Computed values

At the PBE+D3(BJ) level, ZrSSe (C2/m) (-0.75% uniaxial strain along [010]) shows an energy relative to the unstrained structure of 0.483 meV/atom and a uniaxial stress (+ tensile, − compressive) of -0.896 GPa.
At the PET-OMat-S (machine-learned potential) level, V6GeSi (Pm-3) (-1% uniaxial strain along [001]) shows an energy relative to the unstrained structure of 0.621 meV/atom and a uniaxial stress (+ tensile, − compressive) of -1.325 GPa.
At the SevenNet-l3i5 (machine-learned potential) level, trigonal RuCoNiSi6 (P3m1, no. 156) (+1.5% shear strain between [11-20] and [0001]) shows an energy relative to the unstrained structure of 0.326 meV/atom and a shear stress component of 0.511 GPa.
According to PET-OMat-S+D3(BJ) (machine-learned potential), rhombohedral Zn2GeHfO6 (R3, no. 146) (+1.6% biaxial strain in the (0001) plane) has an energy relative to the unstrained structure of 6.327 meV/atom and a direction-averaged in-plane stress σip (positive for tension) of 5.784 GPa.
At the DFT (r2SCAN) level, orthorhombic In3PAs2 (Pmm2, no. 25) (+1% biaxial strain in the (001) plane) shows an energy relative to the unstrained structure of 1.409 meV/atom and a direction-averaged in-plane stress σip (positive for tension) of 0.809 GPa.
At the DFT (PBE) level, a sheet of zinc indium sulfide (ZnIn2S4) (-2.4% biaxial strain in its plane) shows an energy relative to the unstrained structure of 13.20 meV/atom and an average in-plane stress (tensile positive) of -4.489 N/m.
According to DFT (PBEsol), tetragonal Sr2HfTiO6 (P4/mmm, no. 123) (-2% biaxial strain in the (001) plane) has an energy relative to the unstrained structure of 14.42 meV/atom and a direction-averaged in-plane stress σip (positive for tension) of -9.146 GPa.
At the SevenNet-0 (machine-learned potential) level, monoclinic Co3NiC2 (Pm, no. 6) (+2.4% biaxial strain in the (001) plane) shows an energy relative to the unstrained structure of 7.083 meV/atom and a direction-averaged in-plane stress σip (positive for tension) of 5.025 GPa.
According to DFT (PBE), monoclinic K6Si2O7 (P21/c, no. 14) (+3% biaxial strain in the (100) plane) has an energy relative to the unstrained structure of 6.821 meV/atom and a direction-averaged in-plane stress σip (positive for tension) of 2.133 GPa.
According to rigid-ion Morse (force field), cubic perovskite barium zirconate (+2.4% uniaxial strain along [111]) has an energy relative to the unstrained structure of 5.619 meV/atom and a uniaxial stress (+ tensile, − compressive) of 5.101 GPa.
According to RPBE, Ta3NiSi4 (Pm) (-1.5% biaxial strain in the (001) plane) has an energy relative to the unstrained structure of 2.962 meV/atom and a direction-averaged in-plane stress σip (positive for tension) of -2.285 GPa.
At the PET-MAD-S 1.6+D3(BJ) (machine-learned potential) level, skippenite (Bi2Se2Te) (R-3m) (-0.8% uniaxial strain along [11-20]) shows an energy relative to the unstrained structure of 0.284 meV/atom and a uniaxial stress (+ tensile, − compressive) of -0.395 GPa.